Computed values

interstitial H atom close to the interface between SiO$_2$ and 4H-SiC(11$\bar{2}$0), 4H-SiC side of interface 1, 1.5 Å deep, C_1Si_1 in the +1 state, Si_2 in the -1 state
functional: hybrid DFT (HSE06)
remark: one site in one model
total spin moment in charge state 0: 1 Bohr magnetons
shortest bond length of the H atom, to C, charge state 0: 1.080 angstrom
atomic charge of H in the intrinsic atomic orbital basis, charge state 0: 0.17 e
max. Hirshfeld spin per atom (Si, q = 0): 0.57 Bohr magnetons

O interstitial near the interface between HfO$_2$/SiO$_2$ and Si$_{0.75}$Ge$_{0.25}$(001) strained to Si, 0.9 Å into amorphous SiO$_2$ from interface 1, the upper Si$_{0.75}$Ge$_{0.25}$(001) face against SiO$_2$, bonded to 2 Si at charge 0 and to 2 Si at charge -2
functional: hybrid DFT (HSE06)
remark: one site in one model; its rebonding leaves an atom further out short of a bond; the defect moves or rebonds away from this site
total spin moment in charge state -1: 1 Bohr magnetons
shortest bond length of the O atom, to Si, charge state -1: 1.612 angstrom
atomic charge of O in the intrinsic atomic orbital basis, charge state -1: -0.92 e
max. Hirshfeld spin per atom (Si, q = -1): 0.40 Bohr magnetons

O vacancy in the near-interface region of amorphous SiO$_2$ on a single MoS$_2$ layer, a-SiO$_2$ side, 6.5 Å from interface 2, site with 2 Si nearest neighbors
functional: HSE06+D3(BJ)
remark: one site in one model
total spin moment in charge state 0: 0.00 Bohr magnetons
d(Si–Si), shortest across the vacancy in the 0 charge state: 2.36 angstrom

V_As near the Al$_{0.25}$Ga$_{0.75}$As/GaAs(001) interface, with the Al$_{0.25}$Ga$_{0.75}$As pseudomorphic, 7.8 Å into Al$_{0.25}$Ga$_{0.75}$As from interface no. 2, site having 1 Al and 3 Ga atoms as bonding partners
functional: hybrid DFT (HSE06)
remark: one site in one model
total spin moment in charge state +2: 1 Bohr magnetons
minimum cross-vacancy Al-Ga distance, q = +2: 4.25 angstrom
max. Hirshfeld spin per atom (Al, q = +2): 0.30 Bohr magnetons

O vacancy with added N near the interface of monoclinic HfO$_2$(001) on amorphous SiO$_2$, 0.6 Å into the a-SiO$_2$ from interface 1
functional: hybrid DFT (HSE06)
remark: one site in one model
total spin moment in charge state +3: 0.00 Bohr magnetons
shortest bond length of the N atom, to O, charge state +3: 1.398 angstrom
atomic charge of N in the intrinsic atomic orbital basis, charge state +3: -0.16 e

Si dangling bond (backed by two Si and one O) with Sb in place of the Si near the interface of HfO2/SiO2 on Si(001), 0.5 Å deep in Si, interface 4, bottom Si(001)/SiO$_2$ interface
functional: hybrid DFT (HSE06)
remark: one site in one model
total spin moment in charge state 0: 0.00 Bohr magnetons
shortest bond length of the Sb atom, to O, charge state 0: 1.962 angstrom
atomic charge of Sb in the intrinsic atomic orbital basis, charge state 0: 0.61 e

one NO molecule on a suspended 1H-MoS$_2$ monolayer with a MoS₆ vacancy (one Mo plus its six S neighbours), physisorbed
functional: RPBE-D3(0) on r²SCAN+rVV10 geometries
remark: the molecule can also react with the sheet
net spin moment: 6.72 Bohr magnetons

a Ge vacancy near the interface of SiO2 on Ge(001), 7.7 Å into the Ge from interface 1, at a site bonded to 4 Ge
functional: hybrid DFT (HSE06)
remark: one site in one model
total spin moment in charge state +1: 1 Bohr magnetons
d(Ge–Ge), shortest across the vacancy in the +1 charge state: 3.54 angstrom
max. Hirshfeld spin per atom (Ge, q = +1): 0.32 Bohr magnetons

a-SiOₓ with x = 1.5 and one extra W atom, charge state q = +2, lowest-energy site per supercell, averaged over supercells
functional: DFT (r2SCAN)
remark: the glass is a bond-switching model
net magnetic moment (spin): 2 Bohr magnetons

C on O's site with added F near the interface of amorphous SiO2 on amorphous InGaZnO4, 4.0 Å into the amorphous InGaZnO4 from interface 1
functional: hybrid DFT (HSE06)
remark: one site in one model
total spin moment in charge state +5: 0.00 Bohr magnetons

an O vacancy with added 2 H near the interface of orthorhombic Hf0.5Zr0.5O2(100) on amorphous SiO2, 3.0 Å into the orthorhombic Hf0.5Zr0.5O2 from interface 1
functional: hybrid DFT (HSE06)
remark: one site in one model
total spin moment in charge state -2: 0.00 Bohr magnetons

interstitial H near the interface of Al2O3 on Ge(001), 6.8 Å into the Ge from interface 2, the lower (001) face of Ge against Al2O3, bonded to 2 Ge at charge +1, bonded to 1 Ge at charge -1
functional: hybrid DFT (HSE06)
remark: one site in one model
total spin moment in charge state +1: 0.00 Bohr magnetons
shortest bond length of the H atom, to Ge, charge state +1: 1.665 angstrom
atomic charge of H in the intrinsic atomic orbital basis, charge state +1: -0.10 e